crystal, symmetry, method, result
SnSi₅C₆, "P3m1, No. 156", DFT (PBE), elastic constant C13 57.17 GPa; elastic constant C33 479.0 GPa; elastic constant C44 132.1 GPa
HfTiN₂, "P6̄m2, No. 187", DFT (PBEsol), elastic constant C13 131.7 GPa; elastic constant C33 610.4 GPa; elastic constant C44 110.3 GPa; Poisson's ratio (Hill average) 0.261; longitudinal speed of sound in a polycrystal 6.982 km/s; transverse speed of sound in a polycrystal 3.971 km/s
GeSi9, R3m, GFN1-xTB (tight binding), elastic constant C13 45.34 GPa; elastic constant C33 158.3 GPa; elastic constant C44 40.42 GPa
Li₂HCl, "R3̄m, No. 166", DFT (PBEsol), elastic constant C13 11.37 GPa; elastic constant C33 65.73 GPa; elastic constant C44 22.75 GPa